Computed values

formula; space group; system; functional; remark; calculated band gap without the fault [eV]
cubic TeZn; F-43m; coherent twin boundary with (111) as the twin plane, rotation twin, 3% compression along the plane normal, enthalpy at that constant normal stress, repeat distance 34 Å; HSE06 on r2SCAN geometries; not checked against measurements; 2.245
cubic AlAs; F-43m; (111) intrinsic stacking fault, 2% biaxial compressive strain in the plane, periodic repeat of 46 Å; HSE06 on r2SCAN geometries; not checked against measurements; 1.916